According to PBEsol + Boltzmann transport with a constant relaxation time, CaIr3Si7 (R-3c) (r2SCAN structure) (remark: the same calculation in r2SCAN missed its lab check on Hall coefficients for a constant mean free path) has a low-field Hall coefficient R_0 for H ∥ a at T = 295 K of 4.05 ×10⁻¹⁰ m³/C, a low-field ordinary Hall coefficient R_H at 295 K for B ∥ c of 8.12 ×10⁻¹⁰ m³/C and a directional mean of the ordinary Hall coefficient for ω_cτ ≪ 1 at 295 K (R_H < 0 for electrons) of 5.41 ×10⁻¹⁰ m³/C.
At the PBEsol + Boltzmann transport with a constant relaxation time level, YRh5 (P6/mmm) (r2SCAN structure) (remark: the same calculation in r2SCAN missed its lab check on Hall coefficients for a constant mean free path) shows a low-field Hall coefficient R_0 for H ∥ a at T = 295 K of 1.11 ×10⁻¹⁰ m³/C, a low-field ordinary Hall coefficient R_H at 295 K for B ∥ c of 0.915 ×10⁻¹⁰ m³/C and a directional mean of the ordinary Hall coefficient for ω_cτ ≪ 1 at 295 K (R_H < 0 for electrons) of 1.04 ×10⁻¹⁰ m³/C.
At the LAK + Boltzmann transport with a constant mean free path level, CsCl-type RuSi (Pm-3m) (cell and coordinates from the r²SCAN meta-GGA) (remark: the same calculation in r2SCAN missed its lab check; the mean Hall coefficient's sign depends on the scattering that is assumed) shows an ordinary Hall coefficient for ω_cτ ≪ 1 at 295 K (R_H < 0 for electrons) of -1.60 ×10⁻¹⁰ m³/C.
According to PBEsol + Boltzmann transport with a constant relaxation time, cubic zirconium phosphide ZrP (Fm-3m) (cell and coordinates from the r²SCAN meta-GGA) (remark: the same calculation in r2SCAN missed its lab check on Hall coefficients for a constant mean free path) has an ordinary Hall coefficient for ω_cτ ≪ 1 at 295 K (R_H < 0 for electrons) of -2.04 ×10⁻¹⁰ m³/C.